Computed values

crystal  space group  measured  functional  result
CdFeS2  I-42d  -  r²SCAN+rVV10  calculated lowest direct bandgap 0.70 eV
ScTl3F6  Fm-3m  -  DFT-HSE06  calculated lowest direct bandgap 4.37 eV
BaCoN  P4/mmm  -  DFT-HSE06  calculated lowest direct bandgap 0.52 eV
InAgF4  I-4m2  -  DFT-HSE06  calculated lowest direct bandgap 3.49 eV
NaGaBr2F2  Cmcm  -  DFT-HSE06  calculated lowest direct bandgap 4.37 eV
GaSrLiN2  P3m1  -  DFT-HSE06  calculated lowest direct bandgap 1.62 eV
VO4B  P3m1  -  DFT-PBE  calculated lowest direct bandgap 3.33 eV
Au3K2CsAs2  R-3m  -  DFT-HSE06  calculated lowest direct bandgap 1.72 eV
YScO3  Ibca  -  DFT-HSE06  calculated lowest direct bandgap 5.64 eV
TcMnO3  R-3  -  r²SCANh  calculated lowest direct bandgap 2.45 eV; density 5.96 g/cc
SnRa2Br3Cl3  P21/c  -  HSEsol  calculated lowest direct bandgap 4.30 eV; calculated electronic band gap E_g with SOC included 4.18 eV; density 5.44 g/cc; ΔE vs. competing phases 16 meV atom⁻¹
YLiSe2  R-3m  -  DFT-HSE06  calculated lowest direct bandgap 3.65 eV
NaCl-type LiI  -  band gap = 6.1 eV (rock salt, mostly low-temperature values), density = 4.08 g/cm³ (cubic)  DFT-HSE06  calculated lowest direct bandgap 5.30 eV; density 4.11 g/cc; ΔE vs. competing phases 38 meV atom⁻¹
NiGaO(AsO4)  C2/c  -  r²SCAN+U  calculated lowest direct bandgap 2.66 eV
AlRbF4  P4/mbm  -  r²SCAN0  calculated lowest direct bandgap 11.12 eV; density 3.88 g/cc; ΔE vs. competing phases -18 meV atom⁻¹
Y3SbSe6  P21/m  -  DFT-HSE06  calculated lowest direct bandgap 2.11 eV